Crystal & Symmetry & Theory & Remark & Heat of formation [eV/atom] \\
\hline
ZrMoNi2Ge4 & No. 99 & DFT (LDA) & doubtful: it includes the strain energy of another functional's geometry & -0.43 \\
Ge3Sn11 & R3m & DFT-r2SCAN & - & 0.04 \\
Mo3Rh2Co & No. 187 & DFT-r2SCAN & - & 0.07 \\
Sn4TiS4Se6 & No. 156 & optB88-vdW & - & -0.53 \\